First-principles data

| formula | symmetry | functional | result |
|---|---|---|---|
| Ca1 Fe2 O12 Si4 | C2 | r2SCAN+U | bulk modulus 120 GPa |
| Cu8PdAl15O32 | C2/m | r2SCAN+U | shear modulus 91 GPa; Young's modulus 236 GPa |